Computed values

CH3CCHCCH on the Al/Co-terminated (110) surface of CoAl | RPBE//rev-vdW-DF2 (remark: the same calculation in rev-vdW-DF2 missed its lab check) | formation energy (against CH4(g) and H2(g)) 6.19 eV
Ni(111) with adsorbed cyclo-C(CHC)CHCHCHCH | rev-vdW-DF2 | shortest bond from adsorbate C to surface Ni 1.83 Å | longest C-C bond length within the adsorbate 1.47 Å
HfSiO4 (I41/amd), Al on Si's site, charge +1, spin 1, about C2 symmetry, nucleus: Al with 4 O at 1.68 to 1.79 Å, part of the defect, 1.79 Å from the atom with the most spin | HSE (remark: a lower, rearranged state exists; the isotropic part lacks core polarization) | principal ²⁷Al hyperfine value (smallest in size) -20.7 MHz | principal ²⁷Al hyperfine value (middle in size) -22.5 MHz | principal ²⁷Al hyperfine value (largest in size) -23.8 MHz
ZnGaInO4 (P2/m, no. 10), Al–vacancy complex (Al_Ga–V_Zn), Ga and Zn ordered in rows, charge -1, spin 1/2, about C1 symmetry, nucleus: Ga with 5 O at 1.87 to 2.15 Å, 1.9 Å from the atom with the most spin | DD-PBE0 on HSE06 geometries (remark: this charge is never the stable one) | quadrupole coupling eQVzz/h of ⁶⁹Ga -11.3 MHz | net spin on the atom (in its Voronoi cell) -0.009 electrons
non-crystalline In–Ga–Zn oxide with [In]:[Ga]:[Zn] = 3:1:1, O atom (bonded to 2 In and 1 Zn; 3.30 Å from the defect) at an O vacancy (charge 0; the missing O was bonded to 3 In; nearest metals In at 1.7 Å, In at 2.0 Å, In at 2.6 Å, Zn at 3.3 Å and In at 3.6 Å) | HSE06 on r2SCAN geometries (remark: such values missed their lab check; a learned potential made the glass) | quadrupole coupling C_Q of ¹⁷O -5.34 MHz
free pair of neutral molybdenum and palladium atoms, head-on impact, CM-frame energies, lowest electronic state obtained | scalar-relativistic CCSD(T) (remark: not checked against measurements) | distance of closest approach (at 10 eV) 1.597 Å | distance of closest approach (at 30 eV) 1.382 Å | distance of closest approach (at 100 eV) 1.136 Å | distance of closest approach (at 300 eV) 0.914 Å | distance of closest approach (at 1000 eV) 0.688 Å | distance of closest approach (at 3000 eV) 0.4879 Å
amorphous In-Ga-Zn oxide (In:Ga:Zn = 4:2:3), Ga atom (bonded to 4 O; 2.48 Å from the defect) at interstitial H (charge -1; as a hydroxyl; nearest metals Zn at 2.4 Å, Zn at 2.4 Å, Ga at 2.5 Å, Zn at 2.6 Å and Ga at 2.8 Å) | LAK on r2SCAN geometries (remark: such values missed their lab check; a learned potential made the glass; it may ionize in a larger cell; metals trap two of the electrons, and in HSE06 such forms are almost never as stable as charge +1) | quadrupole coupling C_Q of ⁷¹Ga -14.8 MHz
the reaction CH2C* → CH2* + C* on Ni/Si-terminated NiSi(010) (axes b < a < c) | harmonic transition-state theory on r2SCAN+rVV10//rev-vdW-DF2 (remark: the same calculation in rev-vdW-DF2 missed its lab check on barriers) | log10 of the forward rate constant in s⁻¹ (200 °C) -6.8 | log10 of the forward rate constant in s⁻¹ (300 °C) -3.3 | log10 of the forward rate constant in s⁻¹ (400 °C) -0.8 | log10 of the backward rate constant in s⁻¹ (300 °C, per site at unit coverages) -2.5